Computed values

1. Y2MoO6 (space group P212121, #19): r²SCAN, Reuss's bound at 300 K r2SCAN-calculated K_Reuss at 300 K 126.6 GPa
2. CuGe64 (space group R-3m), interstitial F: r²SCAN binding energy of a single interstitial F atom 2.46 eV, partial atomic volume of a single added F atom -0.8 Å^3, net spin moment change of the simulation cell after inserting one fluorine atom 0.00 Bohr magnetons
3. Ga16PN15(110) surface (space group Im-3m, #229): r²SCAN surface energy γ 0.53 J m⁻²
4. La2C(0001) surface (space group R-3m, #166): PBEsol work function φ 3.25 eV